First-principles data

solution-phase Si-Si bond oxidation of Si(SiH$_{3}$)F$_{2}$-SiH$_{3}$ (Si cluster model, oxidizer: Cl$_{2}$, solvent: water), 3 extra explicit H2O, [etchant] = 1 M, one-step oxidation, not the lowest path found | LC-ωPBE-D3(BJ)/SMD//B3LYP-D4 (remark: this method missed its lab check) | Gibbs energy barrier at 25 °C (largest rise from the reactants or any minimum reached first): 76.1 kJ/mol
bare amorphous InGaZnO4, C atom (in C2H5; bonded to 3 H and C) of reacted GaEt3 (split into C4H10Ga (on O) and C2H5 (on Ga)), coverage 0.86 per nm² | HSE06 ΔSCF on r²SCAN+rVV10 geometries (remark: its lab check passed, but had no case like this; one small patch, and a learned potential made the glass; other products may be lower) | core-level C 1s binding energy (from the vacuum level of the adsorbate-free surface, calibrated to one measured line): 290.14 eV
tetragonal (P42/nmc) Hf0.5Zr0.5O2 with Sr on 3.12% of the cation sites and compensating vacancies on 1.56% of the O sites, clamped to the polar phase's (001) plane at -3% biaxial strain, in its own lowest orientation, one quasi-random Zr16Hf15SrO63 cell | r²SCAN+rVV10 (remark: not checked against measurements) | mean optical permittivity: 4.88
amorphous multicomponent oxide with In, Ga and Zn cations in a mole ratio of 2:2:1, O atom (bonded to 1 In and 2 Ga at 1.81 to 2.13 Å), defect-free quenched configuration #6 | r2SCAN meta-GGA (remark: such values missed their lab check; a learned potential made the glass) | quadrupole coupling C_Q of ¹⁷O: 5.41 MHz | field-gradient asymmetry η: 0.59
cyclo-[C(C(C)(CH$_{2}$))CCHC(CH$_{3}$)(O)CHCH] on Ru(10$\bar{1}$1) | r²SCAN+rVV10//rev-vdW-DF2 (remark: the same calculation in rev-vdW-DF2 missed its lab check) | formation energy (against CH4(g), H2O(g) and H2(g)): 9.17 eV
Pt(MeCp)Me3 adsorbed on a free sheet of graphene, coverage 0.77 per nm², intact | r²SCAN+rVV10 | shortest nonbonded distance from adsorbate H to surface C: 2.65 Å
initially bare Si0.5Ge0.5(100), with buckled dimers (p(2×2)), after adsorbing 3.3 F per nm², 1.23 nm² surface cell | r²SCAN+rVV10 (remark: from a provisional projection; one random arrangement of the alloy) | mean ICOHP of the intact back bonds to Ge, Si before the modification (surface Si bonded to 1 F of the added atoms): -5.56 eV | mean ICOHP of the intact back bonds to Ge, Si after the modification (surface Si bonded to 1 F of the added atoms): -5.23 eV
SnCl$_{4}$ on OH/H-terminated Si(100)-(2×1), one of each per dimer, with the OH groups all on one side of the dimer row, molecularly adsorbed at 0.85 per nm² | ωB97M-V//r²SCAN+rVV10 (remark: not checked against measurements; at best metastable, as a reacted form is lower in r2SCAN+rVV10) | adsorption energy (negative if bound): -0.90 eV
the transition state in the aqueous cleavage of the Si-C bond of Si(OH)3-CH2CH2SiH3 (a cluster model of SiC or SiCO) by water, 3 further explicit waters, in pure water, direct path with no adduct; at this point: Si-O forms, Si-C breaks and 4 H transfers | B3LYP-D4/C-PCM | Si-C distance (bond to the leaving group): 2.211 Å | magnitude of the imaginary frequency: 1287 cm-1 | Si-O distance (forming bond): 1.759 Å | angle between the forming bond and the bond to the leaving group: 175 degrees
unsupported 4-cation-layer Hf$_{0.5}$Zr$_{0.5}$O$_{2}$ (001) slab cleaved from the tetragonal P42/nmc phase, indexed using lattice parameters 3.6, 3.6 and 5.2 Å, alternating planes of hafnium and zirconium, uptake of 2 H$_{2}$O per 26 Å² cell on each face | r²SCAN+rVV10 (remark: not checked against measurements; it may have no barrier to the lower form; sensitive to the arrangement of H; only metastable) | mean bond length of O bound to 2 cations (at the face with the lower vacuum level): 2.05 Å | mean Bader charge of O bound to 2 cations (at the face with the lower vacuum level): -1.28 e | mean bond length of O bound to 4 cations (at the face with the lower vacuum level): 2.21 Å | mean Bader charge of O bound to 4 cations (at the face with the lower vacuum level): -1.33 e | mean bond length of OH bound to 2 cations (at the face with the lower vacuum level): 2.25 Å | mean Bader charge of OH bound to 2 cations (at the face with the lower vacuum level): -0.70 e
SiO$_{2}$ on Si$_{0.75}$Ge$_{0.25}$(001) strained to the silicon lattice, Si dangling bond (backed by two Si and one Ge, a model of the Pb1 centre) near the interface, 1.0 Å into the Si0.75Ge0.25 from interface 1, total charge 0, reaction: Si• + H2 → Si-H + H | r²SCAN + harmonic transition-state theory (remark: one path at one site in one model; only H's modes are counted; no tunnelling; the same calculation in HSE06 missed its lab check) | kinetic isotope effect on the forward rate, hydrogen over deuterium (at 125 °C): 4.3 | kinetic isotope effect on the forward rate, hydrogen over deuterium (at 400 °C): 2.7 | kinetic isotope effect on the reverse rate, hydrogen over deuterium (at 125 °C): 1.5 | kinetic isotope effect on the reverse rate, hydrogen over deuterium (at 400 °C): 1.5
B substituting for Si at the coincidence interface of tetragonal MoSi2(110) with β-Si3N4(0001), Si-site substitutional solute 1.3 Å off the interface plane, 1 solute per 0.53 nm², 3:1 surface-cell ratio, 29.9° in-plane rotation, Si$_{3}$N$_{4}$ under 3.1% and 2.8% strain | r2SCAN meta-GGA (remark: not checked against measurements; an idealized interface, with no sites tried inside the Si3N4; the solute relaxes over 1 Å off that site) | segregation energy from a substitutional site in bulk MoSi2 (negative if bound): -0.32 eV